Compound  Symmetry  Method  Result
Al3MgO  P2_1/m  r2SCAN  volume 15.7 Å³ per atom
Ta3Ir3Bi2  Cm  r2SCAN+rVV10  density 15.64 g/cm³; energy above competing phases 47 meV/atom; cohesive energy 7.05 eV/atom; states at Fermi level 0.58 per eV per atom